graphite (0001) substrate, one impact of a neutral 5 eV Ar atom, incidence angle 60° from the surface normal, impact parameters 1.38 and 1.31 Å to two top-layer C atoms, slab at 0 K | r2SCAN molecular dynamics (remark: the total energy wasn't well conserved; the error in the total energy is over a tenth of the energy lost; one trajectory, not a mean) | kinetic energy of the atoms that stay (at the run's end, after 250 fs) 1.06 eV | gain in potential energy (at the run's end, after 250 fs) 0.03 eV | energy carried off by the damping that stands for the surrounding solid (at the run's end, after 250 fs) 0.37 eV
clean (111)-oriented platinum surface, one impact of a neutral 6.8 eV Xe atom, incidence angle 45° from the surface normal, impact parameters 1.61 and 0.84 Å to two top-layer Pt atoms, slab at 0 K | r2SCAN molecular dynamics (remark: one trajectory, not a mean) | kinetic energy of the atoms that stay (at the run's end, after 440 fs) 0.72 eV | gain in potential energy (at the run's end, after 440 fs) 0.99 eV | energy carried off by the damping that stands for the surrounding solid (at the run's end, after 440 fs) 0.45 eV
clean (110)-oriented molybdenum surface, one impact of a neutral 25 eV Ar atom, incident along the normal, aimed at a point 0.1 Å from the middle of the widest gap between the top atoms, on a line that passes 1.56 Å from Mo at the top and 1.72 Å from Mo at the top, slab at 0 K | r2SCAN molecular dynamics (remark: one trajectory, not a mean) | kinetic energy of the atoms that stay (at the run's end, after 502 fs) 5.84 eV | gain in potential energy (at the run's end, after 502 fs) 7.71 eV | energy carried off by the damping that stands for the surrounding solid (at the run's end, after 502 fs) 9.11 eV
monolayer MoS2, one impact of a neutral 5 eV H atom, incident along the normal, on a line that passes 1.44 Å from S at the top and 1.89 Å from S at the top, slab at 0 K | r2SCAN molecular dynamics (remark: the error in the total energy is over a tenth of the energy lost; one trajectory, not a mean) | kinetic energy of the atoms that stay (at the run's end, after 95 fs) 0.09 eV | gain in potential energy (at the run's end, after 95 fs) 0.04 eV | energy carried off by the damping that stands for the surrounding solid (at the run's end, after 95 fs) 0.00 eV
F/Si(100) at a coverage of 13.5 atoms/nm² (starting from the clean p(2×2) buckled-dimer surface), one impact of a neutral 25 eV Ar atom, incident along the normal, on a line that passes 0.72 Å from F 1.0 Å above the top and 1.81 Å from Si 0.2 Å below the top, slab at 0 K | r2SCAN molecular dynamics (remark: one trajectory, not a mean) | kinetic energy of the atoms that stay (at the run's end, after 336 fs) 6.93 eV | gain in potential energy (at the run's end, after 336 fs) 11.96 eV | energy carried off by the damping that stands for the surrounding solid (at the run's end, after 336 fs) 5.30 eV
NH2/NH-terminated amorphous Si3N4 after structural rearrangement, one impact of a neutral 35 eV Ar atom, incident along the normal, aimed at a point 0.1 Å from the middle of the widest gap between the top atoms, on a line that passes 1.87 Å from H 2.1 Å below the top and 0.54 Å from N 3.1 Å below the top, slab at 0 K | r2SCAN molecular dynamics (remark: the total energy wasn't well conserved; the slab is thin for this impact; one trajectory, not a mean; a learned potential made the glass) | kinetic energy of the atoms that stay (at the run's end, after 329 fs) 8.55 eV | gain in potential energy (at the run's end, after 329 fs) 9.26 eV | energy carried off by the damping that stands for the surrounding solid (at the run's end, after 329 fs) 18.58 eV